{"compound": "Co₂NdGe₂ (001) surface", "space_group": "I4/mmm", "method": "RPBE", "remark": "on the Nd side of (001), with the saddle 0.42 eV below the gas", "dissociative adsorption barrier of gas-phase CO₂ (RPBE) [eV]": 0.00}
{"compound": "CuGeAsSe (11-20) surface", "space_group": "R3m", "method": "RPBE", "remark": "on (11−20), C next to Ge, O to As", "dissociative adsorption barrier of gas-phase CO₂ (RPBE) [eV]": 2.052, "DFT-RPBE transition state energy for dissociative chemisorption of CO₂ [eV]": 2.05, "final-state energy E_FS for CO₂ dissociation (adjacent fragments, RPBE) [eV]": 1.99}
{"compound": "PtSe₄ (100) surface", "space_group": "P2₁/c", "method": "RPBE", "remark": "on (100), next to Se", "dissociative adsorption barrier of gas-phase CO₂ (RPBE) [eV]": 3.588, "DFT-RPBE transition state energy for dissociative chemisorption of CO₂ [eV]": 3.59}
{"compound": "platinum sesquisulfide (0001) surface", "space_group": "R-3m", "method": "RPBE", "remark": "on (0001), next to S", "dissociative adsorption barrier of gas-phase CO₂ (RPBE) [eV]": 4.024, "DFT-RPBE transition state energy for dissociative chemisorption of CO₂ [eV]": 4.02}
{"compound": "In₄HgAs₄Se (11-20) surface", "space_group": "R3m", "method": "RPBE", "remark": "on (11−20), C next to In, O to As and In", "dissociative adsorption barrier of gas-phase CO₂ (RPBE) [eV]": 2.346}
{"compound": "ScCd5", "space_group": "Cmmm", "system": "(010) surface", "method": "RPBE", "remark": "on (010), C next to Cd, O to Cd and Sc", "dissociative adsorption barrier of gas-phase CO₂ (RPBE) [eV]": 1.397}
{"compound": "L12 AlCu₃ (111) surface", "method": "RPBE", "remark": "on (111), C next to Cu, O to Al and Cu", "dissociative adsorption barrier of gas-phase CO₂ (RPBE) [eV]": 1, "final-state energy E_FS for CO₂ dissociation (adjacent fragments, RPBE) [eV]": 0.31, "DFT-RPBE transition state energy for dissociative chemisorption of CO₂ [eV]": 1.00}
{"compound": "L12 AlPt₃ (111) surface", "method": "RPBE", "remark": "on (111), C next to Pt, O to Al and Pt", "dissociative adsorption barrier of gas-phase CO₂ (RPBE) [eV]": 0.96, "final-state energy E_FS for CO₂ dissociation (adjacent fragments, RPBE) [eV]": 0.51, "DFT-RPBE transition state energy for dissociative chemisorption of CO₂ [eV]": 0.96}
{"compound": "AlLa₂Ge (001) surface", "space_group": "Amm2", "method": "RPBE", "remark": "on the first side of (001), with the saddle 1.25 eV below the gas", "dissociative adsorption barrier of gas-phase CO₂ (RPBE) [eV]": 0.00}
{"compound": "Ir₄Co (121) surface", "space_group": "I4/m", "method": "RPBE", "remark": "on (121), C next to Ir, O to Co and Ir", "dissociative adsorption barrier of gas-phase CO₂ (RPBE) [eV]": 0.905, "final-state energy E_FS for CO₂ dissociation (adjacent fragments, RPBE) [eV]": -0.46, "DFT-RPBE transition state energy for dissociative chemisorption of CO₂ [eV]": 0.91}
{"compound": "PtSeS (11-20) surface", "space_group": "P3m1", "method": "RPBE", "remark": "on (11−20), C next to Pt, O to Se", "dissociative adsorption barrier of gas-phase CO₂ (RPBE) [eV]": 1.797}
{"compound": "CuGeSiAs₃ (010) surface", "space_group": "Cm", "method": "RPBE", "remark": "on (010), C next to As, O to Si", "dissociative adsorption barrier of gas-phase CO₂ (RPBE) [eV]": 1.002, "DFT-RPBE transition state energy for dissociative chemisorption of CO₂ [eV]": 1.00, "final-state energy E_FS for CO₂ dissociation (adjacent fragments, RPBE) [eV]": 0.98}
{"compound": "Bi₄GaIn₃ (100) surface", "space_group": "P-43m", "method": "RPBE", "remark": "on (100), C next to In, O to Bi and In", "dissociative adsorption barrier of gas-phase CO₂ (RPBE) [eV]": 2.378, "DFT-RPBE transition state energy for dissociative chemisorption of CO₂ [eV]": 2.38}
{"compound": "ZnAl2", "space_group": "P-3m1", "system": "(0001) surface", "method": "RPBE", "remark": "on the Al side of (0001), nearest to Al", "dissociative adsorption barrier of gas-phase CO₂ (RPBE) [eV]": 0.701}
{"compound": "rock-salt lead selenide (110) surface", "space_group": "Fm-3m", "method": "RPBE", "remark": "on (110), C next to Se, O to Pb", "dissociative adsorption barrier of gas-phase CO₂ (RPBE) [eV]": 2.327, "final-state energy E_FS for CO₂ dissociation (adjacent fragments, RPBE) [eV]": 1.88, "DFT-RPBE transition state energy for dissociative chemisorption of CO₂ [eV]": 2.33}
{"compound": "CuRhCa (101) surface", "space_group": "Pnma", "method": "RPBE", "remark": "on (101), with the saddle 0.85 eV below the gas", "dissociative adsorption barrier of gas-phase CO₂ (RPBE) [eV]": 0.00}
{"compound": "SnCd₂As₄ (001) surface", "space_group": "Pnma", "method": "RPBE", "remark": "on (001), C next to Cd, O to As", "dissociative adsorption barrier of gas-phase CO₂ (RPBE) [eV]": 2.218, "DFT-RPBE transition state energy for dissociative chemisorption of CO₂ [eV]": 2.22}
{"compound": "Hg₇Ca₂ (0001) surface", "space_group": "P-3m1", "method": "RPBE", "remark": "on (0001), C nearest to Hg, O to Ca", "dissociative adsorption barrier of gas-phase CO₂ (RPBE) [eV]": 2.194, "DFT-RPBE transition state energy for dissociative chemisorption of CO₂ [eV]": 2.19}
{"compound": "Rh2SnSb", "space_group": "Pmc21", "system": "(110) surface", "method": "RPBE", "remark": "on (110), C next to Rh, O to Rh and Sn", "dissociative adsorption barrier of gas-phase CO₂ (RPBE) [eV]": 1.65, "DFT-RPBE transition state energy for dissociative chemisorption of CO₂ [eV]": 1.65, "final-state energy E_FS for CO₂ dissociation (adjacent fragments, RPBE) [eV]": 1.54}
{"compound": "TmNi2Ge2", "space_group": "I4/mmm", "system": "(001) surface", "method": "RPBE", "remark": "on the Tm side of (001), with the saddle 0.78 eV below the gas", "dissociative adsorption barrier of gas-phase CO₂ (RPBE) [eV]": 0.00}